Within DFT (LDA), CdSn3O4 in C2/m, no. 12 (under biaxial strain of +3.6% in the (001) plane, other dimensions fixed) is found to have a computed electronic band gap of 0.7 eV.

Ta2O5 in I4/mmm (at 1.5 GPa) was studied in DFT (LDA), where its computed electronic band gap equals 1.4 eV. In experiments on Ta2O5 (phase not stated), the band gap is 4.0 eV (n-type).

Within DFT-PBEsol, NiAuZn2Ge2 in R3m is found to have a computed electronic band gap of 0.0 eV.

Ga6Se2Te7 in C2/m, no. 12 was studied in DFT-HSE06, where its computed electronic band gap equals 0.0 eV.

Ga2BAs3 in P3m1, no. 156 (at p = 1.5 GPa) was studied in DFT-HSE06, where its computed electronic band gap equals 0.9 eV.

InAlN2 in P3m1 (on the lattice of GaAlN2) was studied in GW (G₀W₀@LDA), where its computed electronic band gap equals 2.9 eV. Measurements on Al0.5In0.5N (alloy, wurtzite, P63mc) find an optical gap of 2.56 eV (film, sputtered on sapphire, degenerate n-type 10^20-10^21 cm-3, Burstein-Moss shifted).

Within HSE06@PBE, Ge2As2Te5 in P-3m1, no. 164 (+0.8% (0001) biaxial strain) is found to have a computed electronic band gap of 0.4 eV.

InScN2 in P3m1, no. 156 was studied in DFT-r2SCAN, where its computed electronic band gap equals 1.6 eV.

Within GW (G₀W₀@PBE), indium monophosphide (InP) is found to have a computed electronic band gap of 0.9 eV. In the lab, it shows a band gap of 1.35 eV (300 K).

Within DFT-r2SCAN, NbAgN2 in R-3m, no. 166 is found to have a computed electronic band gap of 1.0 eV.

Within DFT-r2SCAN, rock-salt LaAs in Fm-3m (remark: doubtful: so small a gap may close between the k-points) is found to have a computed electronic band gap of 0.1 eV.

BiNbLi2O6 in R3, no. 146 was studied in DFT-PBEsol, where its computed electronic band gap equals 0.0 eV.

HfZr3W2N6 in P-3m1 was studied in WC, where its computed electronic band gap equals 0.0 eV.

cubic perovskite HgCsF3 (+2.4% (001) biaxial strain) was studied in GW (G₀W₀@LDA), where its computed electronic band gap equals 2.5 eV.

Within DFT-r2SCAN, WMoO6 in P4/nmm (-1% biaxial strain in the (001) plane) is found to have a computed electronic band gap of 0.5 eV.

Mg2Cd2S3Se in P3m1 (on the lattice of Mg2Zn2S3Se) was studied in DFT-PBE, where its computed electronic band gap equals 1.5 eV.

Within HSE06@PBE, CdZnSn2O6 in R3 (R3 order with 50% unlike pairs) is found to have a computed electronic band gap of 1.9 eV.

Within rSCAN, ReWS2Se2 in P3m1, no. 156 is found to have a computed electronic band gap of 0.0 eV.

Within DFT-PBE, NbV2TiO8 in Pm, no. 6 (+4.5% [010]/[100] shear strain) is found to have a computed electronic band gap of 0.0 eV.

Within revTPSS, Al2NP in R3m, no. 160 (uniaxial strain ε = -0.5% along [11-20]) is found to have a computed electronic band gap of 0.0 eV.

Within rSCAN, BePbS2 in P3m1, no. 156 is found to have a computed electronic band gap of 0.6 eV.

Within DFT-PBEsol, BiMg14LiO16 in P4/mmm, no. 123 (-2% (001) biaxial strain) is found to have a computed electronic band gap of 2.3 eV.

Within DFT-r2SCAN, Nb2TaTiN4 in P3m1, no. 156 (+1.5% (0001) biaxial strain) is found to have a computed electronic band gap of 0.0 eV.

Ga2Cs2Br3Cl3 in Fmm2, no. 42 was studied in HSE06@PBE, where its computed electronic band gap equals 1.5 eV.

GeSi4C4Sn in P3m1, no. 156 (under biaxial strain of +1.5% in the (0001) plane, other dimensions fixed) was studied in rev-vdW-DF2, where its computed electronic band gap equals 0.0 eV.

SnMo3S5Se3 in P3m1, no. 156 (uniaxial strain ε = -1% along [11-20]) was studied in PBE+D3(BJ), where its computed electronic band gap equals 0.2 eV.

Within PBE0, SnGe3Te4 in C2/m (-1.2% uniaxial strain along [100]) (remark: doubtful: the k-points may have missed a band edge, or a crossing of bands) is found to have a computed electronic band gap of 0.5 eV.

Within HSE03, alpha-beryllium dichloride in Ibam, no. 72 (+1.2% (001) biaxial strain) is found to have a computed electronic band gap of 7.7 eV.

Within DFT-PBEsol, Mg3CdS4 in P3m1, no. 156 is found to have a computed electronic band gap of 2.1 eV.

ZnHgSiTe4 in I-4, no. 82 was studied in DFT-PBE, where its computed electronic band gap equals 1.1 eV.

Within MS2, NbInS4 in R-3m, no. 166 is found to have a computed electronic band gap of 0.0 eV.

Within MS2, Co2Ni3Si10 in Immm (+0.75% shear strain between [100] and [001]) is found to have a computed electronic band gap of 0.0 eV.